Compound; Space group; Case; Method; Remark; Smallest-magnitude principal value of the ¹⁷O hyperfine tensor [MHz]; ¹⁷O A-tensor eigenvalue of intermediate magnitude [MHz]; ¹⁷O principal hyperfine coupling constant (largest in magnitude) [MHz]; Core-polarisation term of the isotropic ¹⁷O HFCC [MHz]
m-HfO₂; -; hafnium-site tantalum, charge -1, spin 1, about C1 symmetry, nucleus: O with 3 Hf at 2.13 to 2.23 Å and 1 Ta at 2.21 Å, 2.21 Å from the atom with the most spin; HSE06; -; -2.20; 2.33; 5.76; 1.31
α-quartz SiO2; P3221; Hf on Si's site next to a vacancy of O, charge +1, spin 1/2, about C1 symmetry, nucleus: O with 2 Si at 1.59 to 1.65 Å, 1.59 Å from the atom with the most spin; HSE06; this charge is never the stable one; -44.1; -44.7; -82.1; 9.33
m-ZrO₂; -; oxygen-site nitrogen, charge +2, spin 1/2, on the O site with 3 Zr at a mean 2.09 Å, about C1 symmetry, nucleus: O with 1 N at 1.38 Å and 3 Zr at 2.29 to 2.30 Å, 1.38 Å from the atom with the most spin; HSE06; -; 8.04; 11.8; -59.7; 17.3
α-Al₂O₃; #167; complex formed by aluminum-site carbon and a vacancy on the aluminum sublattice, charge +3, spin 5/2, about C1 symmetry, nucleus: O with 4 Al at 1.86 to 2.07 Å, 2.46 Å from the atom with the most spin; HSE06; -; 0.42; 1.39; -14.3; 4.53
InGaZnO₄; #10; gallium-site silver, Ga and Zn ordered in rows, charge +1, spin 1/2, about Cs symmetry, nucleus: O with 1 Ag at 1.97 Å and 3 In at 2.23 to 2.37 Å, 3.09 Å from the atom with the most spin; HSE06; -; -1.94; 5.76; -13.9; 0.84